Calculations on a Si dangling bond (backed by three O) with P in place of the Si near the interface of SiO2 on Si(001) (3.1 Å into the amorphous SiO2 from interface 1) with hybrid DFT (HSE06) (remark: one site in one model; not checked against measurements) yield a passivation reaction energy (negative if exothermic) exchanging atoms with black P and Si (Fermi level at mid-gap of Si) of 0.65 eV.
With hybrid DFT (HSE06), we obtain for a Si dangling bond (backed by two Si and one O) with P in place of the Si near the interface of HfO2/SiO2 on Si(001) (0.5 Å into the Si from interface 4, the lower (001) face of Si against SiO2) (remark: one site in one model; not checked against measurements) a passivation reaction energy (negative if exothermic) exchanging atoms with black P and Si (Fermi level at mid-gap of Si) of -0.43 eV.